Simulation summary

the Al0.375Ga0.625As0.5P0.5–Ge heterointerface, coherently strained to (110)-oriented Ge was studied in HSE06+SOC (remark: this method failed a lab check: barrier for electrons), where its ΔEc (second layer relative to the first layer) equals -0.252 eV.

P21/c MoO2(010) on P-6m2 MoP(0001) was studied in r2SCAN+rVV10, where its work of separation W_sep equals 3.56 J m⁻², its shortest nearest-neighbour distance across the interface equals 1.95 Å and its contact potential difference Φ(film) − Φ(substrate) equals 1.89 eV.

amorphous Y2O3 on monolayer WS2 was studied in dielectric-dependent PBE0 (remark: a learned potential made the glass; this method failed its lab check), where its calculated band-gap energy of the gate insulator equals 5.464 eV.

Within r2SCAN with HSE06 band edges, a LaGa2/Ge(110) stack (remark: this method failed its lab check) is found to have an Ec − EF at the interface of 0.45 eV and an EF − Ev at the interface of 0.20 eV.

Within r2SCAN+rVV10, a film of Si3Ge(112) [diamond structure (110)] on RbLaSe2(10-14) is found to have a work of separation W_sep of 0.70 J m⁻², a shortest nearest-neighbour distance across the interface of 2.36 Å and an interfacial dipole of 1.72 eV.

Within a dielectric-dependent hybrid+SOC, PbZr0.75Ti0.25O3/SrZr0.25Hf0.75O3 on SrZr0.25Hf0.75O3(001) is found to have a ΔEv (first layer relative to the second layer) of 1.274 eV, a calculated bandgap of the first layer of 3.226 eV and a calculated bandgap of the second layer of 6.275 eV.

the MgS–GaAs0.9375P0.0625 heterointerface, coherently strained to (110)-oriented GaAs was studied in HSE06+SOC (remark: this method failed a lab check: barrier for electrons), where its ΔEc (second layer relative to the first layer) equals -0.514 eV.

monolayer SnSe on Bi(0001) was studied in r2SCAN+rVV10, where its ideal work of separation (unrelaxed) equals 0.384 J m⁻², its vertical distance between the monolayer and the surface equals 3.155 Å, its WF of the contact equals 4.057 eV and its change in E_vac after adding the 2D layer equals 0.070 eV.

the LuTa/a-HfSiO4 interface was studied in r2SCAN (remark: a learned potential made the glass), where its work function of the separated electrode equals 2.897 eV and its work of separation W_sep without relaxation equals 2.551 J m⁻².

Within r2SCAN+rVV10, the interface between Rh(001) and O-terminated PtCoO2(0001) is found to have a work of separation W_sep of 3.11 J m⁻², a work of adhesion Wad (at most 2γ_metal) of 3.11 J m⁻², an equilibrium contact angle of 89 degrees and an interface distance d_int of 1.93 Å.

Within r2SCAN+rVV10, a film of Si2N2O(110) on ferroelectric orthorhombic HfO2(100) is found to have a work of separation W_sep of 2.75 J m⁻², a shortest nearest-neighbour distance across the interface of 1.66 Å and an interfacial dipole of 0.45 eV.

the FePb/a-SiO2 interface was studied in r2SCAN (remark: a learned potential made the glass), where its EWF equals 4.006 eV, its work function of the separated electrode equals 3.933 eV and its work of separation W_sep without relaxation equals 0.067 J m⁻².

Within r2SCAN+rVV10, a film of BaAg5(0001) on TaO2(100) is found to have a work of separation W_sep of 1.13 J m⁻², a shortest nearest-neighbour distance across the interface of 2.59 Å and a contact potential difference Φ(film) − Φ(substrate) of -1.53 eV.

Within HSE06+SOC, the Al0.6875Ga0.3125P–In0.25Al0.75P heterointerface, coherently strained to (001)-oriented Al0.6875Ga0.3125P is found to have a ΔEc (second layer relative to the first layer) of -0.095 eV, a ΔEv (first layer relative to the second layer) of -0.091 eV, a calculated bandgap of the first layer of 2.237 eV and a calculated bandgap of the second layer of 2.051 eV.

a Ni2Ge/AlP(001) stack was studied in r2SCAN, where its interface energy per unit area equals 1.04 J m⁻².

monolayer WSSe (S side down) on Mo(110) was studied in r2SCAN+rVV10 with HSE06 band edges (remark: this method failed a lab check: a barrier's change between two contacts, against spectra), where its Ec − EF at the interface equals 0.592 eV and its EF − Ev at the interface equals 1.338 eV.